Simulation summary

r2SCAN+U run on trigonal NiZrTeO6 (space group P-31c) finished: mean Ni Bader volume = 9.9 Å^3, mean Zr Bader volume = 10.1 Å^3, mean Te Bader volume = 8.5 Å^3, mean O Bader volume = 12.8 Å^3
r2SCAN+U run on monoclinic barium neptunium molybdenum oxide BaNpMoO6 (space group C2) finished: mean Ba Bader volume = 26.2 Å^3, mean Np Bader volume = 14.6 Å^3, mean Mo Bader volume = 10.8 Å^3, mean O Bader volume = 16.4 Å^3
r2SCAN run on orthorhombic Sc-Hf-Pd-Al compound ScHfPd2Al4 (space group Amm2) finished: mean Sc Bader volume = 11.6 Å^3, mean Hf Bader volume = 16.0 Å^3, mean Pd Bader volume = 29.7 Å^3, mean Al Bader volume = 12.1 Å^3
r2SCAN+rVV10 run on monoclinic Sn6As2Se3S (space group C2/m) finished: mean Sn Bader volume = 22.5 Å^3, mean As Bader volume = 26.7 Å^3, mean Se Bader volume = 28.8 Å^3, mean S Bader volume = 26.1 Å^3